Calculated properties

Compound & Symmetry & Case & Method & Remark & Result \\
\hline
low quartz (SiO$_{2}$) & - & F$_{\mathrm{O}}$–H$_{\mathrm{i}}$ center, spin magnetic moments of 1 and 0 μB in charge states +1 and 0, respectively & DFT (r2SCAN) & one charge is never the lowest (negative U); one vibration describes it poorly; such values missed their lab check & effective phonon energy (charge +1, along the +1/0 configuration coordinate) 43 meV; Huang Rhys factor (charge 0, from the geometry of charge +1) 80; effective phonon energy (charge 0, along the +1/0 configuration coordinate) 45 meV; emission width at 0 K (electron capture at charge +1) 0.67 eV \\
gas-phase insertion TS for NbF$_{5}$ + GeH$_{2}$ → Nb(GeH$_{2}$F)F$_{4}$ & - & step 2 of the 2-step singlet mechanism & ωB97X-D3(BJ) & - & magnitude of the imaginary frequency 72 cm-1; total Hirshfeld charge on the first reactant's atoms -0.20 e \\
amorphous Ga-Zn mixed oxide with a molar Ga-to-Zn ratio of 1:5 & - & Zn atom (bonded to 5 O; 3.70 Å from the defect) at interstitial H (charge -1; as a hydroxyl; nearest metals Zn at 2.5 Å, Zn at 2.5 Å, Zn at 2.6 Å, Zn at 2.6 Å and Zn at 2.9 Å) & HSE06 on r²SCAN geometries & such values missed their lab check; a learned potential made the glass; it may ionize in a larger cell; metals trap two of the electrons, and in HSE06 such forms are almost never as stable as charge +1; includes a lasting rearrangement of the glass & quadrupole coupling C_Q of ⁶⁷Zn -37.0 MHz \\
cleavage of the Ge–O bond by H$_{2}$O$_{2}$ (O–O bond retained) in water for the GeH(SiH$_{3}$)$_{2}$-OH cluster model of SiGe & - & 3 added explicit waters, c(etchant) = 1 mol/L, associative path instead of the lowest path located & LC-ωPBE-D3(BJ)/SMD//B3LYP-D4 & this method missed its lab check & Gibbs energy barrier at 25 °C (largest rise from the reactants or any minimum reached first) 94.9 kJ/mol \\
cubic Y$_{2}$O$_{3}$ & - & Zn$_{\mathrm{Y}}$, 6-coordinate Y site, mean Y–O bond length 2.28 Å, spin-only moments 2 μB (charge +1) and 1 μB (charge 0) & HISS & the same atoms are lower as another defect; such values missed their lab check & relaxation energy (charge +1, from the geometry of charge 0) 1.27 eV; Huang Rhys factor (charge +1, from the geometry of charge 0) 34; effective phonon energy (charge +1, along the +1/0 configuration coordinate) 32 meV; relaxation energy (charge 0, from the geometry of charge +1) 1.39 eV; Huang Rhys factor (charge 0, from the geometry of charge +1) 36; effective phonon energy (charge 0, along the +1/0 configuration coordinate) 34 meV \\
a shorted capacitor of polar (Pca21) Hf0.5Zr0.5O2 (111) between Ir(111) electrodes & - & 6 cation planes thick, ordered alloy, fcc Ir strained to fit the film, abrupt single-domain model, polarization counted from cubic fluorite, with 1/2 H added for each outermost cation at its top interface, polarized toward the top interface, at the interface that the polarization points away from & r²SCAN+rVV10 & not checked against measurements & areal density of contacts from the film's O to the electrode's Ir 8.8 per nm²; shortest length of contacts from the film's O to the electrode's Ir 1.98 Å; mean length of contacts from the film's O to the electrode's Ir 2.14 Å; areal density of contacts from the film's Hf to the electrode's Ir 15.5 per nm²; shortest length of contacts from the film's Hf to the electrode's Ir 2.97 Å; mean length of contacts from the film's Hf to the electrode's Ir 3.44 Å \\
hexagonal Re & P6$_{3}$/mmc, No. 194 & suspended (0001)-oriented film, 4.02 nm in thickness,, conduction along [1$\bar{1}$00] at 300 K, 18 atomic planes thick & RPBE on rescaled r²SCAN geometries & not checked against measurements; a lower magnetic state may have been missed & ballistic conductance per width (Fermi level shifted by -0.2 eV) 63.2 G₀/nm; ballistic conductance per width (Fermi level shifted by -0.1 eV) 57.0 G₀/nm; ballistic conductance per width (Fermi level shifted by +0.1 eV) 50.3 G₀/nm; ballistic conductance per width (Fermi level shifted by +0.2 eV) 51.3 G₀/nm \\
Ru & P63/mmc & ordered alloy with As on 1 of 16 Ru sites, neutral Ru15As cell of symmetry P-6m2, in tension along [0001], other stresses relaxed & DFT (PBEsol) & not checked against measurements; earlier instabilities weren't tested; the pure host has one before its peak & ideal tensile strength (first peak of the true stress) 36.1 GPa; engineering tensile strain at the peak stress 11.2 %; change in the ideal tensile strength from the pure host's -24.3 % \\